Simulation summary

1. short-circuited W(110)/Hf0.5Zr0.5O2(001)/W(110) capacitor with a polar Pca2_1 film, 8 cation planes thick, ordered alloy, bcc W strained to fit the film, abrupt single-domain model, polarization counted from cubic fluorite, with Zr in place of all the outermost cations at its top interface, polarized toward the top interface: TASK on r²SCAN+rVV10 geometries (remark: not checked against measurements) Ez in the film (+z along the out-of-plane polarization) 3.3 MV/cm
2. short-circuited Ru(0001)/Hf0.5Zr0.5O2(111)/Ru(0001) capacitor with a polar Pca2_1 film, 6 cation planes thick, ordered alloy, hcp Ru strained to fit the film, abrupt single-domain model, polarization counted from cubic fluorite, with Hf in place of all the outermost cations at its top interface, polarized away from the top interface: PBEsol on r²SCAN+rVV10 geometries (remark: not checked against measurements) Ez in the film (+z along the out-of-plane polarization) 1.8 MV/cm
3. polar Pca2_1 Hf0.5Zr0.5O2(001) slab between the Ti faces of two TiN(111) electrodes shorted together, 8 cation planes thick, ordered alloy, rock-salt TiN strained to fit the film, abrupt single-domain model, polarization counted from cubic fluorite, with 1 O added for each outermost cation at its top interface, polarized away from the top interface: LDA on r²SCAN+rVV10 geometries (remark: not checked against measurements; the film became distorted at an interface) Ez in the film (+z along the out-of-plane polarization) -6.0 MV/cm
4. polar Pca2_1 HfO2(001) slab between the Ti faces of two TiN(111) electrodes shorted together, 8 cation planes thick, rock-salt TiN strained to fit the film, abrupt single-domain model, polarization counted from cubic fluorite, with 1/2 O added and 1/2 H added for each outermost cation at its top interface, polarized toward the top interface: RPBE on r²SCAN+rVV10 geometries (remark: not checked against measurements) Ez in the film (+z along the out-of-plane polarization) 0.4 MV/cm
5. short-circuited Mo(110)/Hf0.5Zr0.5O2(001)/Mo(110) capacitor with a polar Pca2_1 film, 8 cation planes thick, ordered alloy, bcc Mo strained to fit the film, single domain, polarization counted from cubic fluorite, with Sn in place of all the outermost cations at its top interface, polarized toward the top interface: RPBE on r²SCAN+rVV10 geometries (remark: not checked against measurements; an interface reacted) Ez in the film (+z along the out-of-plane polarization) 0.8 MV/cm